Task: estimate the r²SCAN result for an O vacancy in amorphous In2O3 (180-atom sample no. 6) (remark: a learned potential made the glass; not checked against measurements; corrected for the glass's own relaxation).
Answer: migration energy for long-range transport measured from the global-minimum site, charge state +2 1.16 eV

Q: What does rev-vdW-DF2 give for the band of the umbrella of CH3 bonded to C (6 modes per cell) at the reacting site after the step Si-H* + Mo(NtBu)2(NMe2)2 → Si-Mo(NtBu)2(NMe2)* + HNMe2 on Si(100)-(2×1)-H phase with all dimers doubly occupied as H–Si–Si–H (1.2 nm² supercell) (remark: not checked against measurements; the product may have lower forms)?
A: The I$_{IR}$ per cell (E ⊥ surface) is 8.6 km/mol.

Task: estimate the PBEsol on HSE06 geometries result for beryllium replacing aluminum adjacent to a nitrogen vacancy defect (BeAl–VN) in w-AlN (charge +1, spin 1/2, about Cs symmetry, nucleus: N with 4 Al at 1.84 to 1.91 Å, 1.84 Å from the atom with the most spin, mean of 2 alike).
Answer: isotropic part of the nitrogen-14 hyperfine tensor 5.48 MHz, dipolar hyperfine coupling T of ¹⁴N (A∥ = A$_{iso}$ + 2T) 1.51 MHz, C$_{Q}$(¹⁴N) 0.34 MHz and spin density integrated over the atom's Voronoi cell 0.031 electrons

Task: estimate the r²SCAN result for the Si-containing (21$\bar{3}$1) twin boundary (TB) in HCP Ru (solute coverage 1.07 atoms/nm²) (remark: this method missed its lab check).
Answer: lowest segregation energy E$_{seg}$,min with respect to the most stable solute site in bulk Ru (negative if bound) -1.13 eV

Q: What does LAK on r2SCAN geometries give for an O atom (bonded to 3 Ga; 3.14 Å from the defect) at interstitial H (charge +1; as a hydroxyl; nearest metals Ga at 2.3 Å, Ga at 2.4 Å, Zn at 2.5 Å, Zn at 2.6 Å and Ga at 3.1 Å) in amorphous InGaZnO_x (In/Ga/Zn molar ratio 1/4/1) (remark: such values missed their lab check; a learned potential made the glass)?
A: The nuclear quadrupole coupling constant C_Q of ¹⁷O is 5.52 MHz.

Q: What does RPBE//r2SCAN+rVV10 give for the etch step CF4(g) → CF3 (near the surface, with no covalent bond to it) + F (on 3 Co) (CF4 breaking its C-F bond) on clean Co(0001) slab (surface unit cell of 0.84 nm²) (remark: not checked against measurements)?
A: The pre-reaction adsorption energy, negative for a bound state is 0.15 eV and the ΔE from the separated reactants to the product is 1.52 eV.

Q: What does transition-state theory on RPBE with r2SCAN+rVV10's prefactor give for a single Ir adatom on Au(111) under 3% of biaxial compression (remark: not checked against measurements; functionals disagree on its spin)?
A: The k$_{hop}$ per path along the easiest direction (T = 25 °C) is 1.7e+09 s⁻¹, the k$_{hop}$ per path along the easiest direction (T = 100 °C) is 7.5e+09 s⁻¹, the k$_{hop}$ per path along the easiest direction (T = 250 °C) is 4.2e+10 s⁻¹ and the k$_{hop}$ per path along the easiest direction (T = 400 °C) is 1.1e+11 s⁻¹.

Q: What does r²SCAN give for (0001) cleavage of Ti$_{2}$AlC (P6$_{3}$/mmc, #194) (MAX phase, cleaved between atomic planes 2.28 Å apart, Ti-terminated on one side and Al-terminated on the other) (remark: r2SCAN probably overstates the clean faces' magnetism)?
A: The tensile stress across the cleavage plane when rigidly opened by 1.05 Å is 25.5 GPa, the tensile stress across the cleavage plane when rigidly opened by 1.4 Å is 14.8 GPa, the tensile stress across the cleavage plane when rigidly opened by 1.9 Å is 6.83 GPa, the tensile stress across the cleavage plane when rigidly opened by 2.6 Å is 2.46 GPa and the tensile stress across the cleavage plane when rigidly opened by 3.6 Å is 0.59 GPa.

Task: estimate the r2SCAN+rVV10 result for a surface O atom (bonded to Zr, and to Ti of the adsorbate; 0.8 Å above the adsorbate-free surface's top heavy atom) beside the adsorbed product of the step O-H* + TiCl4 → O-TiCl3* + HCl on OH-terminated m-ZrO$_{2}$($\bar{1}$11) (4.5 bridging OH nm⁻²) (0.75 nm⁻² coverage) (remark: the product may have lower forms).
Answer: d(O–Zr) 2.12 angstrom and substrate–adsorbate bond distance d(O–Ti) 1.70 angstrom

Task: estimate the ωB97M-V/SMD//B3LYP-D4 result for the Si–N scission of a water-solvated silicon nitride cluster (Si(NH$_{2}$)$_{3}$-NHSiF$_{3}$) by HF in combination with the H$_{3}$O⁺ cation (1 M pre-complexed etchant, +3 explicit H2O, associative route) (remark: this method missed its lab check; no saddle was found, so a constrained structure stands in for it).
Answer: relative Gibbs free energy of TS1 (Si-F bond forming and 2 H transfers, 25 °C, separated reactants set to zero) -16.0 kJ/mol

Q: What does rev-vdW-DF2//r2SCAN+rVV10 give for the ligand transfer F* + BBr3 → Br* + BFBr2, which hands Br to a top Hf atom (originally bonded to 6 F) on HfF$_{4}$ (100) surface (surface unit cell of 1.52 nm²) (remark: r2SCAN+rVV10 missed its lab check on barriers; a lower path may exist; a more strongly bound state lies off this path)?
A: The highest overall barrier between any state and a later state, with the desorption step counted is 0.25 eV.

Q: What does r²SCAN give for an O atom (bonded to 3 Ga; 3.41 Å from the defect) at an O vacancy (charge 0; the missing O was bonded to 3 Ga; nearest metals Ga at 1.5 Å, Ga at 1.6 Å, Ga at 2.8 Å, Ga at 3.1 Å and Ga at 3.7 Å) in gallium zinc oxide (amorphous, 5 Ga per 1 Zn) (remark: such values missed their lab check; a learned potential made the glass)?
A: The nuclear quadrupole coupling constant C_Q of ¹⁷O is 4.75 MHz and the asymmetry parameter η of the electric field gradient tensor is 0.48.

Q: What does PBEsol give for the isolated Fe adatom on Os(0001) at an A step (square microfacet) (remark: the same calculation in r2SCAN+rVV10 missed its lab check on metal adatoms)?
A: The adsorption energy at the base of the step, with respect to an isolated atom (negative means binding) is -6.144 eV.

Q: What does r2SCAN on r2SCAN+rVV10 geometries give for intact adsorbed AlMe2Cl on F-terminated amorphous HfO$_{2}$ (6.7 F nm⁻²) (0.84 nm⁻² coverage) (remark: one small patch, and a learned potential made the glass; the surface is metastable, as it has a lower form)?
A: The ΔE$_{vac}$ relative to the adsorbate-free surface is 0.22 eV.

Task: estimate the HSE06 result for Ga substituting for Al near the a-Al$_{2}$O$_{3}$/a-InGa$_{3}$Zn$_{2}$O$_{8}$ interface (a-Al$_{2}$O$_{3}$ side, 1.2 Å from interface 2, site with 4 O nearest neighbors) (remark: one site in one model).
Answer: net spin magnetic moment in charge state 0 0.00 Bohr magnetons, Ga–O bond length, the shortest bond of the Ga atom, in charge state 0 1.888 angstrom and partial charge of the gallium atom from intrinsic atomic orbitals, charge state 0 1.10 e

Task: estimate the PBEsol on HSE06 geometries result for vanadium replacing silicon in 3C-SiC (3C polytype, charge -1, spin 1, about Td symmetry, nucleus: Si with 4 C at 1.85 to 1.90 Å, 3.09 Å from the atom with the most spin, mean of 12 alike) (remark: not a gapped ground state in this method).
Answer: spin density integrated over the atom's Voronoi cell 0.012 electrons

Task: estimate the HSE06 ΔSCF on r2SCAN+rVV10 geometries result for a Cl atom (in Cl2Si; bonded to Si, and to Si of the surface) of the adsorbed product of the step SiCl3* → SiCl2* + Cl* (earlier: Si2Cl6 dissociates at its bond to SiCl3; SiCl3 = trichlorosilyl) on bare β-Si3N4(0001) (coverage 0.67 per nm²) (remark: not checked against measurements; the surface is metastable, as it has a lower form; the product may have lower forms).
Answer: chemical shift ΔE$_{b}$ of the chlorine 2p3/2 binding energy relative to chlorine bonded to silicon in Si$_{2}$Cl$_{6}$ vapour -0.63 eV

Task: estimate the rev-vdW-DF2 result for the band of the O-H stretch of OH bonded to Si (one mode per cell) at the reacting site before the step O-SiMe3* + SiCl4 → O-SiCl3* + SiMe3Cl (earlier: SiMe3(NMe2) binds at O-H and loses NMe2 as HNMe2) on Q³ α-cristobalite SiO$_{2}$(101) surface (4.9 SiOH nm⁻²) (1.6 nm² supercell) (remark: such values missed their lab check in r2SCAN+rVV10).
Answer: harmonic normal-mode frequency 3653 cm⁻¹

Q: What does HSE06-D3(BJ)//r2SCAN+rVV10 give for the etch step (*Ge)GeH(OH)2 + HCl(g) → *GeH + GeHCl(OH)2(g) (HCl breaking the last Ge-Ge back bond) on H/Ge(111) at a coverage of one H on every top-layer Ge atom (1.25 nm² supercell) (remark: not checked against measurements)?
A: The pre-reaction adsorption energy (negative = favorable) is -0.40 eV, the reaction energy ΔE$_{r}$ (free reactants → free products) is -0.01 eV, the ΔE (separated reactants → adsorbed products) is -0.32 eV and the energy required to desorb the volatile reaction product is 0.31 eV.

Q: What does r2SCAN+rVV10//rev-vdW-DF2 give for atomic I adsorbed on Si-terminated tetragonal MoSi2(112) precovered with 8.1 Cl per nm² (1.24 nm² cell) (remark: the same calculation in rev-vdW-DF2 missed its lab check on clean surfaces; the surface itself rearranges; the layer rearranges into a higher form than its reference, and a lower one may exist; the layer has a lower arrangement that the search missed; may include a further rebuilding of the surface)?
A: The adsorption energy E$_{ads}$ (negative = bound) is -1.50 eV and the ΔE$_{ads}$ relative to the clean surface (positive = weaker adsorption) is 1.29 eV.

Q: What does HSE06 give for calcium replacing aluminum adjacent to magnesium replacing aluminum (CaAl–MgAl) in corundum (Al$_{2}$O$_{3}$) (charge -1, spin 1/2, about C1 symmetry, nucleus: O with 3 Al at 1.85 to 1.97 Å and 1 Mg at 2.21 Å, 2.16 Å from the atom with the most spin)?
A: The p-orbital spin population in the atom's PAW sphere is 0.370 electrons.

Task: estimate the optB88-vdW//rev-vdW-DF2 result for SiH$_{3}$CH$_{3}$ on Si-terminated C54 TiSi$_{2}$(111) with preadsorbed CH$_{3}$CH(CH$_{3}$)O (4.4 nm⁻²) (1.36 nm² surface supercell) (remark: the same calculation in rev-vdW-DF2 missed its lab check on clean surfaces; the surface itself rearranges; the layer rearranges into a lower form than its reference; an adsorbed state may be short-lived; the search may have missed a lower arrangement of the layer; it binds differently on the clean surface).
Answer: ΔE$_{ads}$ relative to the clean surface (positive = weaker adsorption) 0.14 eV

Q: What does harmonic transition-state theory on rev-vdW-DF2 give for the reaction Mo((CH3)3CN)2Cl2* → Mo((CH3)3CN)2Cl* + Cl* on Mo(110) precovered with 9.1 NH per nm² (1.75 nm² cell) (remark: this method missed its lab check on clean surfaces' barriers; the layer rearranges into a higher form than its reference, and a lower one may exist; the layer has a lower arrangement that the search missed; the barrier may be far too high, as the path may not begin at the reactant's lowest pose; no saddle was found on the path; may be too fast, as any rise to the separated fragments isn't counted)?
A: The 200 °C forward rate constant, log10(k/s⁻¹) is 10.5, the 300 °C forward rate constant, log10(k/s⁻¹) is 11.1 and the 400 °C forward rate constant, log10(k/s⁻¹) is 11.6.

Q: What does r²SCAN give for an O atom (bonded to 4 Zn; 2.84 Å from the defect) at an O vacancy holding one H (charge -1; as H on metal; the missing O was bonded to 4 Zn; nearest metals Zn at 1.7 Å, Zn at 1.8 Å, Zn at 1.9 Å, Zn at 2.1 Å and Zn at 3.2 Å) in indium zinc oxide (amorphous, 1 In per 5 Zn) (remark: such values missed their lab check; a learned potential made the glass; it may ionize in a larger cell; metals trap two of the electrons, and in HSE06 such forms are almost never as stable as charge +1)?
A: The nuclear quadrupole coupling constant C_Q of ¹⁷O is -3.12 MHz and the asymmetry parameter η of the electric field gradient tensor is 0.16.

Task: estimate the r²SCAN result for a freestanding 1.18 nm thick membrane with (001) surface orientation, made of W$_{2}$N (I4$_{1}$/amd, #141) (18-atomic-layer film, top and bottom W-terminated, cut placed 0.14 Å above the next N layer, 300 K, current along whichever in-plane ⟨100⟩ axis conducts more) (remark: not checked against measurements).
Answer: G$_{ball}$/W 12.0 G₀/nm, conductance per unit cross-section in the ballistic limit 0.790 ×10¹⁵ S/m², Sharvin conductance per unit area relative to the bulk value 0.899 and relative conductivity σ/σ$_{bulk}$ (constant-τ approximation, same τ for both) 0.755

Q: What does PBEsol on r2SCAN geometries give for osmium replacing nickel (OsNi) in NiAl (Pm$\bar{3}$m, #221) (element-rich limits at μ$_{i}$ = μ$_{i}$(pure element) or where a vacancy formation energy reaches zero, other compounds neglected) (remark: not checked against measurements)?
A: The heat of solution of bulk osmium at the Ni-rich limit is 0.71 eV and the heat of solution of bulk osmium at the Al-rich limit is -0.41 eV.

Q: What does r2SCAN with HSE06 band edges give for Sb on Mg's site in MgAl2O4 spinel (Fd-3m) (in the growth that favours it most, with chemical potentials relative to the elements of 0 eV for Sb and -3.83 eV for Mg) (remark: not checked against measurements)?
A: The defect formation energy at the valence band maximum (q = +2) is -3.41 eV, the defect formation energy at the valence band maximum (q = +1) is -0.62 eV, the defect formation energy at the valence band maximum (q = 0) is 4.91 eV, the defect formation energy at the valence band maximum (q = -1) is 11.27 eV and the ΔH$_{f}$ (E$_{F}$ = E$_{VBM}$ + E$_{g}$/2) is 2.97 eV.

Task: estimate the PBEsol (partly with r2SCAN force constants) + T-matrix and Boltzmann transport result for H on P's site in zinc-blende BP (F-43m) (charge +2, H relaxed off the site, no free-carrier scattering) (remark: the same calculation in r2SCAN missed its lab check on dopants that give free carriers; from a small supercell, whose images affect the defect strongly).
Answer: critical defect density n$_{c}$ for a 10% loss of lattice thermal conductivity (LTC) at room temperature 1.6e+18 cm^-3 and critical defect density n$_{c}$ for a 50% loss of lattice thermal conductivity (LTC) at room temperature 2.3e+19 cm^-3

Q: What does r²SCAN give for an O atom (bonded to 3 In and 1 Zn; 3.31 Å from the defect) at an O vacancy holding one H (charge -1; as H on metal; the missing O was bonded to 4 In; nearest metals In at 1.7 Å, In at 2.4 Å, In at 2.5 Å, In at 2.5 Å and Zn at 2.8 Å) in indium zinc oxide (amorphous, 2 In per 1 Zn) (remark: not checked against measurements; a learned potential made the glass; it may ionize in a larger cell; metals trap two of the electrons, and in HSE06 such forms are almost never as stable as charge +1; includes a lasting rearrangement of the glass; without the cell's charged background, about 0.2 eV higher per unit of positive charge; with the core hole its sign may differ)?
A: The O 1s binding energy shift without final-state effects, relative to the O average in the defect-free film is 0.17 eV and the initial-state O 1s core-level binding energy shift relative to the same atom in the defect-free structure is 0.05 eV.

Task: estimate the r2SCAN+rVV10 result for Sr-Ti co-doped wurtzite GaN with 4.17% Sr and 4.17% Ti on the cation sites (zero stress, single Ga$_{44}$Sr$_{2}$Ti$_{2}$N$_{48}$ SQS, homogeneous polarization switching via the nonpolar h-BN-like phase).
Answer: mean displacement of the anion sublattice relative to the cation sublattice 1.275 angstrom and effective charge per anion over the polarisation reversal path -2.98 e

Q: What does harmonic transition-state theory on optB88-vdW//rev-vdW-DF2 give for dissociation of adsorbed SiH$_{3}$N(CH$_{3}$)$_{2}$ into SiH$_{2}$N(CH$_{3}$)$_{2}$* and H* on Si-terminated NiSi$_{2}$(111) bearing 5.2 CH$_{2}$CHCH$_{2}$ per nm² (1.15 nm² surface supercell) (remark: the same calculation in rev-vdW-DF2 missed its lab check on clean surfaces' barriers; the surface itself rearranges; the layer has a lower arrangement that the search missed; the search may have missed a lower arrangement of the layer; the barrier may be too low, as DFT didn't follow the whole path; may be too fast, as any rise to the separated fragments isn't counted)?
A: The 200 °C forward rate constant, log10(k/s⁻¹) is -9.6, the 300 °C forward rate constant, log10(k/s⁻¹) is -5.9 and the 400 °C forward rate constant, log10(k/s⁻¹) is -3.2.

Task: estimate the rev-vdW-DF2//r2SCAN+rVV10 result for the reaction Cu* + CF3COOH(g) → Cu(CF3COO)* + H* (on O) at a top Cu atom (originally bonded to 1 O) on bare Cu$_{2}$O(111) surface (surface unit cell of 1.24 nm²) (remark: not checked against measurements).
Answer: reaction energy of the ligand's uptake -1.48 eV